DFT results

When the F_O-Y_Hf associate in ordered Hf0.5Zr0.5O2 (Pc) (polar orthorhombic phase, Hf and Zr in alternate (001) planes, charge 0, on the O site with 2 Hf at 2.04 to 2.13 Å and 1 Zr at 2.17 Å, atom: Hf with 6 O at 2.03 to 2.22 Å and 1 F at 2.22 Å, 2.2 Å from the defect) is calculated with HSE06 ΔSCF on r²SCAN geometries (remark: such values missed their lab check, which had only other elements; the frozen core may make Hf's shifts 10 to 20% too large), the change in hafnium 4f binding energy from its perfect-crystal value is 0.22 eV.